| Formula | Space group | Case | Functional | Remark | Result |
|---|---|---|---|---|---|
| hafnium zirconium nitride Hf$_{4}$ZrN$_{5}$ | I4/mmm, no. 139 | nitrogen-site oxygen (next to 2 Hf and 4 Zr), 20% O doping | r2SCAN meta-GGA | - | DOS within ~0.4 eV of E$_{F}$ 0.318 states/eV per atom |
| hcp Al | P63/mmc | - | GGA-PBEsol | doubtful | DOS within ~0.4 eV of E$_{F}$ 0.448 states/eV per atom |
| fcc Pd | - | - | LDA (VWN) | doubtful | DOS within ~0.4 eV of E$_{F}$ 1.581 states/eV per atom |
| intermetallic Lu$_{2}$CoGa$_{8}$ | P4/mmm, no. 123 | gallium-site aluminum (site 1 of 3), 12.5% Al doping | BLYP | - | DOS within ~0.4 eV of E$_{F}$ 0.378 states/eV per atom |
| Hf$_{4}$CN$_{3}$ | Pm-3m, no. 221 | neutral hydrogen interstitial defect, periodic cell with 32 atoms | r2SCAN meta-GGA | - | DOS within ~0.4 eV of E$_{F}$ 0.251 states/eV per atom |
| tungsten molybdenum silicide W$_{2}$MoSi$_{6}$ | C2/m, no. 12 | silicon-site arsenic (next to 2 Mo, 5 Si and 3 W), 1 of 30 replaced | r2SCAN meta-GGA | - | DOS within ~0.4 eV of E$_{F}$ 0.113 states/eV per atom |
| intermetallic TbYFe$_{4}$ | F-43m, no. 216 | - | GGA-PBEsol | doubtful | DOS within ~0.4 eV of E$_{F}$ 1.910 states/eV per atom; electron spin polarization in an energy window around E$_{F}$ -56.44 % |
| HfZrCN | P3m1, no. 156 | neutral missing carbon atom, periodic cell with 36 atoms | vdW-DF-cx | - | DOS within ~0.4 eV of E$_{F}$ 0.294 states/eV per atom |